DFT results

A surface Y atom (bonded to 3 O and 3 F; 1.3 Å below the surface's top heavy atom) of bixbyite-phase Y$_{2}$O$_{3}$ (111) surface after fluorination (3.1 × 10¹⁴ bridging F atoms/cm²) was studied in r2SCAN ΔSCF on r2SCAN+rVV10 geometries (remark: its lab check passed, but had no case like this; its calibration, in a metal, may not carry over; less sure for a transition metal in a compound), where its Y 3d5/2 BE (vs. E$_{vac}$, one-point calibration to experiment) equals 162.01 eV.